Calculated properties

Within DFT-HSE06, interstitial H near SiO2 on polar Al0.25Ga0.75N faces (0.0 Å into the amorphous SiO2 from interface 2, the N face, (000-1), of Al0.25Ga0.75N against SiO2, bonded to 1 O at charge +1, bonded to 1 N at charge -1) (remark: one site in one model; the H stays a proton, with its electrons on the stack's own atoms) is found to have a net spin moment, q = -1 of 0.00 μB, a d_min of the H atom (bond to N, q = -1) of 1.025 angstrom and an IAO charge on the hydrogen atom (q = -1) of 0.33 e. As on N's site next to Fe on Ga's site in wurtzite GaN in P63mc (in its lowest form at each charge) was studied in DD-r2SCAN (remark: not checked against measurements), where its minimum eigenvalue of the elastic dipole tensor P(q = -1), electron chemical potential at the VBM (positive for a defect that expands the host) equals 23.5 eV, its elastic dipole tensor, middle principal component, q = -1, E_F at VBM, positive if the defect expands the lattice equals 24.3 eV and its largest elastic dipole eigenvalue at charge -1, Fermi energy at the valence-band maximum (positive if the lattice expands) equals 24.8 eV. Within r2SCAN+rVV10, a freestanding (101)-oriented tetragonal Hf0.5Zr0.5O2 (P42/nmc) thin film with a thickness of 6 cation layers (indexed on a 3.6 × 3.6 × 5.2 Å cell, Hf and Zr in alternate planes, with 2 H2O taken up on each face, doped with 1 Ge for Hf per 45 Å² cell, dopants in the middle layers) (remark: not checked against measurements; sensitive to the arrangement of H; its sign can depend on which middle layer the dopants took) is found to have a change with doping in E_vac(high) − E_vac(low), with high and low denoting the faces as ranked before doping of -0.09 eV. the reaction Ni(CH2CHCH2)(Cp)* → Ni(CH2CHCH2)* + (Cp)* on Al-terminated Ni2Al3(10-11) was studied in harmonic transition-state theory on RPBE//rev-vdW-DF2 (remark: DFT didn't follow the whole path), where its log10(k_f/s⁻¹) at 200 °C equals 2.5, its log10(k_f/s⁻¹) at 300 °C equals 4.2, its log10(k_f/s⁻¹) at 400 °C equals 5.4, its log10 of the backward rate constant in site⁻¹ s⁻¹ at 300 °C and unit coverages equals -16.0 and its log10 of the reactive uptake coefficient per gas-surface collision at T = 300 °C equals -10.1. vapor-phase SiHCl insertion into a bond of AlF3 producing Al(SiHClF)F2 was studied in r2SCAN-D4//ωB97X-D3(BJ) (remark: the same calculation in ωB97M-V missed its lab check on activation energies), where its activation enthalpy ΔH‡ at 298 K for the singlet pathway from isolated reactants equals -86.7 kJ/mol. HCOOH* → COOH* + H*, Ru(0001), 1.3 chd nm⁻² precoverage (1.59 nm² cell, chd: 1,3-cyclohexadiene) was studied in r2SCAN+rVV10//rev-vdW-DF2 (remark: the same calculation in rev-vdW-DF2 missed its lab check on clean surfaces' barriers; the search may have missed a lower arrangement of the layer; any barrier to entering the layer is left out), where its transition-state level on the energy profile, with the gas-phase reactant as zero equals -0.93 eV. gaseous SbMe2(NCO) (name: (isocyanato)dimethylantimony) was studied in binary-encounter-Bethe (BEB) theory on G0W0 levels//ωB97X-D3(BJ) (remark: not checked against measurements), where its total electron-impact ionization cross section at 10 eV equals 0.149 Å², its total electron-impact ionization cross section at 12 eV equals 0.759 Å², its total electron-impact ionization cross section at 15 eV equals 2.18 Å², its total electron-impact ionization cross section at 20 eV equals 5.67 Å², its total electron-impact ionization cross section at 30 eV equals 10.6 Å² and its total electron-impact ionization cross section at 50 eV equals 14.6 Å². An N atom (bonded to 2 C and Al) of intact adsorbed Al(NMe2)3 on adsorbate-free Ir(111) (coverage 0.98 per nm²) was studied in r2SCAN+rVV10, where its d(N–C) equals 1.44 angstrom, its d(N–Al) equals 1.81 angstrom and its height relative to the topmost heavy atom of the surface before adsorption equals 3.7 angstrom. the short-circuited W(110)/Pca2_1-ZrO2(001)/W(110) heterostructure (8 cation planes thick, bcc W strained to fit the film, abrupt single-domain model, polarization counted from cubic fluorite, with 1/2 O removed and 1/2 F added for each outermost cation at its top interface, polarized toward the top interface) was studied in RPBE on r2SCAN+rVV10 geometries (remark: not checked against measurements), where its ΔΦ_Bn (top interface, vs. stoichiometric interface) equals -0.37 eV. Within PBEsol on rescaled r2SCAN geometries, the bound B–vacancy pair, with the vacancy on the Au site, in purple plague (AuAl2) in Fm-3m (B next to 8 Al, including the vacancy's formation, B taken from α-rhombohedral B, removed Au referred to the pure element) (remark: not checked against measurements) is found to have an energy of solution ΔE_sol (ZPE not included) of 2.11 eV. Within DFT-HSE06, molybdenum hopping between interstitial positions in zircon (ZrSiO4) (path: the lowest for long-range travel along one line, charge +2) (remark: the supercell may bias an open shell's anisotropy; not checked against measurements) is found to have a biaxial strain sensitivity of the activation energy for migration, (001) plane, tension positive of -143 meV/%, a lower limit over orientations of the slope of hopping barrier versus tensile strain, uniaxial loading along [100] of -79 meV/% and a highest change in migration barrier per unit tensile strain over all orientations, uniaxial stress along [100] of -58 meV/%. An In atom (bonded to 6 O; 3.76 Å from the defect) at an O vacancy (charge 0; the missing O was bonded to 1 In and 3 Zn; nearest metals In at 1.8 Å, Zn at 1.9 Å, Zn at 2.1 Å, Zn at 2.7 Å and Zn at 3.7 Å) in amorphous oxide with a metal composition of In:Ga:Zn = 5:1:6 was studied in HSE06 on r2SCAN geometries (remark: such values missed their lab check, which had only other elements; a learned potential made the glass), where its ¹¹⁵In quadrupolar coupling constant C_Q equals 203 MHz. the Si_Al substitutional defect at the coincidence interface between RuAl(110) and O-terminated SiO2(0001) (α-quartz) (one solute atom per 1.26 nm², matched at 10:6 surface cells, rotated by 0°, SiO2 strained by 1.1% and -1%) was studied in RPBE (remark: the same calculation in r2SCAN missed its lab check; an idealized interface, with no sites tried inside the SiO2; the partner has distorted; the host has moments that may be an artifact; the interface was relaxed in a higher electronic state; the conductor would break within itself first; the fracture surfaces are metastable; the bare oxygen-rich face may have a lower form), where its free-surface minus interface segregation energy per solute atom (Rice-Wang, negative = embrittling), with the solute on the RuAl fracture surface equals 0.07 eV. Within r2SCAN+rVV10//rev-vdW-DF2, decomposition of surface-bound Ni(NO) to Ni* and NO* on Al-terminated NiAl (100) (remark: the same calculation in rev-vdW-DF2 missed its lab check) is found to have a forward activation barrier from the adsorbed reactant of 1.11 eV. Within r2SCAN+rVV10, single In atom on freestanding pristine monolayer 1H-WSe2 (at its deepest site) is found to have a distance from the sheet's mid-plane of 4.11 angstrom, a Q_B(In) of 0.44 e, a Hirshfeld atomic spin moment, In of 0.34 μB, a total spin magnetic moment of 1 μB and a shortest In-Se distance of 2.97 angstrom. PH3 adsorbate on a bare m-ZrO2(001) slab (coverage 0.93 per nm², intact) was studied in ωB97M-V//r2SCAN+rVV10 (remark: not checked against measurements; the surface is metastable, as it has a lower form), where its adsorption energy E_ads (negative = exothermic) equals -0.86 eV. Within r2SCAN with semicore states, a Ga atom (bonded to 5 O at 1.84 to 2.14 Å) in amorphous gallium-zinc oxide (1:2 Ga:Zn) (defect-free, quenched sample 5) (remark: such values missed their lab check; a learned potential made the glass) is found to have a quadrupole interaction constant C_Q of the ⁷¹Ga nucleus of -24.9 MHz. An O atom (neighbours Zn at 1.84 Å (which has 3 O), Ga at 1.86 Å (4 O), Zn at 2.00 Å (4 O)) in a-InGaZnO4 at a low density of 4.75 g/cm³ (defect-free, quenched sample 8, 1 eV broadening, energy scale calibrated to ZnO's measured peak) was studied in LAK with a full core hole on r2SCAN geometries (remark: not checked against measurements; a learned potential made the glass), where its X-ray absorption cross-section σ at O K-edge peak 1 of 4 equals 0.92 Mb, its X-ray absorption cross-section σ at the 2nd of 4 O K-edge peaks equals 0.76 Mb, its O K-edge NEXAFS cross section at the 3rd of 4 maxima equals 0.39 Mb and its O K-edge XAS intensity at the top of peak 4 of 4 (as a cross section) equals 0.38 Mb. Al_In in bixbyite indium oxide in Ia-3 (charge 0, S6 symmetry, local vibrational mode: the only one, in a phonon gap) was studied in DFT-r2SCAN (remark: its lab check passed, but had no case like this), where its ν_harm equals 281 1/cm. interstitial H in amorphous In-Sb oxide (In:Sb = 5:1) (Fermi level at the conduction band minimum, against ½H2) was studied in HSE06 (relaxed in HSE06) (remark: a learned potential made the glass; not checked against measurements), where its std. dev. of formation energy over sites, q = +1 equals 0.30 eV and its standard deviation of E_form across sites for q = -1 (only the hydride included at q = -1) equals 0.20 eV. Within r2SCAN+rVV10, the etch step CF4(g) → CF3 (on 2 Zr) + F (on 1 Zr) (CF4 breaking its C-F bond) on ZrN(100) at zero adsorbate coverage (1.36 nm² cell) (remark: its electronic state is in doubt) is found to have an interatomic F-C distance in the activated complex (bond cleaved by the reaction) of 1.65 angstrom and a lower bound for the TS imaginary mode (magnitude) of 719 1/cm. Within LC-ωPBE-D3(BJ)/SMD//B3LYP-D4, the aqueous cleavage of the Si-C bond of Si(OSiH3)2(OH)-CH3 (a cluster model of a low-k organosilicate) by F⁻ with NH4⁺ (3 further explicit waters, etchant at 1 mol/L, its parts already together, direct path with no adduct) (remark: this method missed its lab check; the change with temperature is unreliable) is found to have a log10(k_Eyring/s⁻¹) per bond at 80 °C with 1 mol/L pre-associated etchant of -16.0. Within HSE06 on r2SCAN geometries, Se-substituted cubic BN (F-43m) ([Se] = 2.7×10²¹ cm⁻³, 3.12% of N sites) (periodic array of neutral dopants, at the undoped r2SCAN lattice, no spin-orbit coupling) (remark: not checked against measurements) is found to have a doping-induced shift of the lowest level of the split conduction band edge of -0.636 eV, a fraction of conduction-band-edge spectral weight in the lowest of the split levels of 32 %, a doping-induced energy shift of the second level from the bottom of the split CB edge manifold of -0.174 eV and a fraction of conduction-band-edge spectral weight in the second lowest of the split levels of 66 %. Within ωB97M-V//r2SCAN+rVV10, hexafluoroacetylacetone (enol) adsorbed on α-cristobalite SiO2(101) with 4.9 F per nm² (coverage 0.61 per nm², intact) (remark: not checked against measurements) is found to have an adsorption energy E_ads (negative = exothermic) of -0.54 eV. Within DFT-r2SCAN, Bi on Hf's site in HfN in Fm-3m is found to have a net Bader charge of bismuth of 1.53 e, an atomic magnetic moment of bismuth of 0 μB, a relaxation volume ΔV_rel of 9.6 Å³ and a minimum Bi-N distance of 2.37 angstrom. A pair of carbon atoms substituting for nickel in off-center positions in nickel monosilicide (NiSi) in Pnma (MnP type structure, 96-site supercell, 5.11 Å apart, on lattice sites 4.08 Å apart, sharing no host neighbours, each C beside 4 Si and 1 Ni) was studied in DFT-r2SCAN, where its change in total relaxation volume on association of the two defects equals 0.2 Å³, its largest displacement among the host lattice atoms equals 0.63 angstrom, its Bader charge on C (lower of 2 distinct values) equals -2.54 e, its C QTAIM charge (higher of 2 unique values) equals -2.52 e, its minimum C-Si distance equals 1.89 angstrom and its off-center displacement of C (lower of 2 different values) equals 0.90 angstrom. C_O in HZO (HfZrO4) in Pc (on the O site with 2 Hf + 2 Zr neighbours at a mean 2.19 Å, net spin 1 μB at charge +5 and 0 μB at charge +4) was studied in DD-r2SCAN (remark: it has rearranged away from the named sites; one charge is never the lowest (negative U); an unsure charge correction; a lower structure may be missing; the host also self-traps holes; such barriers missed their lab check, and real ones can be far lower), where its E_b,p (classical, CC diagram, q = +4 before capture) equals 0.06 eV and its Marcus barrier for hole capture in charge state +4 equals 0.04 eV. A neutral N atom on Si's site in hydrogen-covered silicon (001)-2×1 surface with its in-plane lattice parameter changed by +3.0% (2.51 nm² cell) was studied in r2SCAN+rVV10 (remark: this method missed its lab check; includes a rearrangement of the surface; the dopant has lost some of that site's bonds), where its energy change on moving the atom from the ninth to the second layer equals -1.10 eV, its energy change on moving the atom from the ninth to the third layer, between dimer rows equals 0.28 eV and its segregation energy to the 6th atomic layer from the 9th (negative = energetically favored) equals -0.15 eV. Ge–Si bond cleavage in GeH(SiH3)2-SiH3 (a cluster model of SiGe) by aqueous F⁻ in the presence of NH4⁺ (3 further explicit waters, etchant at 1 mol/L, its parts already together, direct path with no adduct) was studied in ωB97M-V/SMD//B3LYP-D4 (remark: this method missed its lab check), where its electronic energy of the reactant complex relative to the isolated reactants equals -25.8 kJ/mol, its electronic energy of the first transition state relative to the separated reactants (Ge-F forms, Ge-O forms and Ge-Si breaks) equals 121.0 kJ/mol, its relative electronic energy of the bond-cleaved intermediate with a new group on the central atom (separated reactants as zero) equals 118.2 kJ/mol, its relative electronic energy of TS2 (H transfer, separated reactants as zero) equals 129.5 kJ/mol and its electronic energy of the exit-channel complex relative to the separated-reactant asymptote equals 5.0 kJ/mol. Within r2SCAN with a full core hole, an O atom (of a hydroxyl; neighbours In at 2.17 Å (which has 6 O), In at 2.20 Å (6 O), In at 2.44 Å (6 O); H at 1.020 Å; 1.02 Å from the defect) at interstitial H (charge +1; as a hydroxyl; nearest metals In at 2.5 Å, In at 2.6 Å, In at 2.8 Å, Ga at 2.8 Å and In at 3.1 Å) in amorphous indium-gallium oxide (2:1 In:Ga) (remark: such values missed their lab check; a learned potential made the glass) is found to have an oxygen K-edge absorption threshold shift ΔE relative to the same atom in the absence of the defect of 1.85 eV and a centre-of-gravity shift of the O K-edge absorption spectrum with respect to the same atom in the defect-free cell of 0.91 eV. Within HSE06 on r2SCAN geometries, an In atom (neighbours O at 2.09, 2.11, 2.16, 2.18, 2.22 and 2.29 Å; nearest metal Ga at 2.88 Å; 4.66 Å from the defect) at an O vacancy with one H 2.5 Å away (charge 0; as H on metal; the missing O was bonded to 1 In and 3 Ga; the metals nearest to the vacant site are Ga at 1.8 Å, Ga at 2.0 Å, Ga at 2.3 Å, In at 2.6 Å and Ga at 3.2 Å) in amorphous indium-gallium oxide (1:2 In:Ga) (remark: not checked against measurements; a learned potential made the glass; this method's Ga and In couplings were 30 to 70% too small in two measured radicals; the isotropic part lacks core polarization; this form is never the stable one in HSE06) is found to have an isotropic hyperfine interaction with the indium-115 nucleus of 53.2 MHz, a principal ¹¹⁵In hyperfine coupling constant of least magnitude of 52.1 MHz, an intermediate-magnitude principal value of the ¹¹⁵In hyperfine tensor of 52.3 MHz and a ¹¹⁵In A-tensor principal value (largest by absolute value) of 55.3 MHz. The ligand transfer F* + Al(C2H5)3 → C2H5* + AlF(C2H5)2, which hands C2H5 to a top Ga atom (originally bonded to 5 F) on GaF3(01-12) (5-fold-coordinated site) (2.01 nm² cell) was studied in r2SCAN+rVV10, where its C-Ga distance of the newly formed bond in the product equals 1.94 angstrom.